First-principles data

InGaZnO4 in the amorphous state, O atom (bonded to 1 In, 1 Ga and 2 Zn; 3.69 Å from the defect) at an O vacancy (charge +2; the missing O was bonded to 1 Ga and 2 Zn; nearest metals Zn at 2.6 Å, Zn at 2.8 Å, Zn at 2.9 Å, Ga at 2.9 Å and Ga at 3.5 Å) by r2SCAN (remark: not checked against measurements; a learned potential made the glass; without the cell's charged background, about 0.2 eV higher per unit of positive charge; with the core hole its sign may differ) => initial-state O 1s binding-energy shift (relative to its element's mean in the defect-free film) 1.33 eV, initial-state O 1s binding-energy shift (relative to the same atom without the defect) 0.20 eV